Computed values

At the r2SCAN level, BaHgSn (P-6m2, no. 187) shows a softest optical mode frequency at q = 0 (negative if unstable) of 20.55 cm⁻¹.
According to HSE06, Ti7Mo (P4/mmm) has a softest optical mode frequency at q = 0 (negative if unstable) of -267.5 cm⁻¹.